Computed values

otherwise H-covered Si(001)-2×1 with unrebonded SB steps, reaction Ge2H6(g) → Ge2H5* + H* (dissociative adsorption) at two neighbouring atoms of a step's edge (bare Si and bare Si), 4.73 nm² cell by RPBE//r²SCAN+rVV10 (remark: not checked against measurements) → adsorption energy before reaction (negative if bound) 0.34 eV, reaction energy (from the separated reactants to the product) -1.75 eV
α-cristobalite SiO2(101) with 4.9 single silanols per nm², reaction O-H* + VO(OiPr)3 → O-VO(OiPr)2* + iPrOH (first ligand exchange), 1.63 nm² cell by RPBE//r²SCAN+rVV10 (remark: not checked against measurements) → adsorption energy before reaction (negative if bound) 0.33 eV, reaction energy (from the separated reactants to the separated products) -0.01 eV, reaction energy (from the separated reactants to the separated products, at the best site found) -0.03 eV, reaction energy (from the separated reactants to the adsorbed products, before desorption) 0.79 eV, desorption energy of the gaseous product -0.80 eV
β-Si3N4(0001) terminated with 6.0 NH2 and 6.0 NH groups per nm², reaction N-SiHCl2* + NH3 → N-SiHCl(NH2)* + HCl (co-reactant's ligand exchange; following N-H* + SiHCl3 → N-SiHCl2* + HCl; the grafted Si is bonded to one NH of the surface), 1.50 nm² cell by r²SCAN+rVV10 (remark: not checked against measurements) → adsorption energy before reaction (negative if bound) -0.43 eV, reaction energy (from the separated reactants to the separated products) 0.48 eV, reaction energy (from the separated reactants to the separated products, at the best site found) 0.42 eV, reaction energy (from the separated reactants to the adsorbed products, before desorption) 0.02 eV, desorption energy of the gaseous product 0.46 eV
amorphous HfO2 with 6.7 F per nm², ligand transfer F* + Hhfac → hfac* + HF, which hands hfac to a top Hf atom (originally bonded to 5 F and 1 O), 1.19 nm² cell by RPBE//r²SCAN+rVV10 (remark: not checked against measurements; one patch of a glass that a learned potential made; the surface is metastable, as it has a lower form) → adsorption energy before reaction (negative if bound) 0.34 eV, reaction energy (from the separated reactants to the separated products) 0.20 eV, reaction energy (from the separated reactants to the adsorbed products, before desorption) 0.79 eV, desorption energy of the gaseous product -0.59 eV, reaction energy (from the separated reactants to the separated products, in the surface's lowest form found) 0.89 eV
otherwise H-terminated Si(001)-(2×1), reaction Ga(CH3)3(g) → Ga(CH3)2* + CH3* (dissociative adsorption; Ga(CH3)2 goes to the Ge atom and CH3 to the Si atom) at neighbouring atoms of two dimers in one row (bare Si and bare Ge), 2.36 nm² cell by RPBE//r²SCAN+rVV10 (remark: not checked against measurements) → adsorption energy before reaction (negative if bound) -0.03 eV, reaction energy (from the separated reactants to the product) -2.05 eV
otherwise H-covered 4H-SiC(000-1) with bilayer steps, reaction BH3(g) → BH2* + H* (dissociative adsorption; BH2 goes to the C atom and H to the Si atom) at an atom of a step's edge and a top atom bonded to it (bare Si and bare C), 2.62 nm² cell by ωB97M-V//r²SCAN+rVV10 (remark: not checked against measurements) → adsorption energy before reaction (negative if bound) -2.03 eV, reaction energy (from the separated reactants to the product) -3.42 eV
Ge(100)-(2×1), with one OH and one H on each dimer, and every OH on the same side of the row, reaction O-H* + GaMe3 → O-GaMe2* + CH4 (first ligand exchange), 1.28 nm² cell by HSE06-D3(BJ)//r²SCAN+rVV10 (remark: not checked against measurements) → adsorption energy before reaction (negative if bound) -1.05 eV, reaction energy (from the separated reactants to the separated products) -1.33 eV, reaction energy (from the separated reactants to the separated products, at the best site found) -1.58 eV, reaction energy (from the separated reactants to the adsorbed products, before desorption) -1.52 eV, desorption energy of the gaseous product 0.19 eV
clean Si(001)-(2×1) with one top-layer As neighbour that is not bonded to the reaction site, at the nearest like site, reaction SiH3CH3(g) → SiH2CH3* + H* (dissociative adsorption) at the two atoms of one dimer (bare Si and bare Si), 2.36 nm² cell by HSE06-D3(BJ)//r²SCAN+rVV10 (remark: not checked against measurements) → adsorption energy before reaction (negative if bound) -0.64 eV, reaction energy (from the separated reactants to the product) -2.47 eV
(0001)-oriented α-Al2O3 with a hydroxylated surface, 15.3 bridge-bonded OH per nm², reaction O-H* + SiMe3(NMe2) → O-SiMe3* + HNMe2 (first ligand exchange), 1.37 nm² cell by rev-vdW-DF2//r²SCAN+rVV10 (remark: not checked against measurements) → adsorption energy before reaction (negative if bound) -0.73 eV, reaction energy (from the separated reactants to the separated products) -0.44 eV
β-ZrF4(100), ligand transfer F* + Si(CH3)4 → CH3* + SiF(CH3)3, which hands CH3 to a top Zr atom (originally bonded to 6 F), 1.54 nm² cell by ωB97M-V//r²SCAN+rVV10 (remark: not checked against measurements) → adsorption energy before reaction (negative if bound) -0.53 eV, reaction energy (from the separated reactants to the separated products) 0.72 eV, reaction energy (from the separated reactants to the adsorbed products, before desorption) -0.31 eV, desorption energy of the gaseous product 1.02 eV
GaN(11-20) (clean surface), reaction SiH2Cl2(g) → SiH2Cl* + Cl* (dissociative adsorption; SiH2Cl goes to the N atom and Cl to the Ga atom) at two bonded surface atoms (bare Ga and bare N), 1.14 nm² cell by r²SCAN+rVV10 (remark: not checked against measurements) → adsorption energy before reaction (negative if bound) -1.18 eV, reaction energy (from the separated reactants to the product) -2.52 eV
Ru(0001) with O adatoms occupying one in four hcp hollows in a (2×2) array, reaction N2H4 → NHNH2* + H* (dissociative adsorption), 1.01 nm² cell by r²SCAN+rVV10 (remark: not checked against measurements) → adsorption energy before reaction (negative if bound) -1.83 eV, reaction energy (from the separated reactants to the product) -1.37 eV, reaction energy (from the separated reactants to the product, at the best site found) -2.33 eV
pristine Co(0001) surface, reaction MoF6 → MoF5* + F* (dissociative adsorption), 0.84 nm² cell by RPBE//r²SCAN+rVV10 (remark: not checked against measurements) → adsorption energy before reaction (negative if bound) -0.29 eV, reaction energy (from the separated reactants to the product) 0.32 eV, reaction energy (from the separated reactants to the product, at the best site found) 0.40 eV
hydroxylated bixbyite In2O3(111) with 3.4×10¹⁴ cm⁻² bridging OH groups, reaction O-H* + In(NMe2)3 → O-In(NMe2)2* + HNMe2 (first ligand exchange), 1.78 nm² cell by RPBE//r²SCAN+rVV10 (remark: not checked against measurements) → adsorption energy before reaction (negative if bound) -0.13 eV, reaction energy (from the separated reactants to the separated products, at the best site found) -0.68 eV